{"formula": "Ga6P5Sb", "sg": "Cm", "case": "In substituting for Ga (site 1 of 4), 1 in 18", "xc": "TM", "remark": "doubtful: it includes the strain energy of another functional's geometry", "ΔE_sub [eV]": 0.39}
{"formula": "AlB2-type HfB2", "sg": "#191", "case": "Cd substitutional on Hf (CdHf), 1/8 substitution", "xc": "HSE", "ΔE_sub [eV]": 6.17}
{"formula": "Nb2 Pd1", "sg": "#69", "case": "Ti substitutional on Nb (TiNb), 1/18 substitution", "xc": "r²SCAN", "ΔE_sub [eV]": -0.09}
{"formula": "Pd5ZnSe", "sg": "P4/mmm", "case": "Cl substituting for Se, 1 in 4", "xc": "HSE", "ΔE_sub [eV]": 1.99}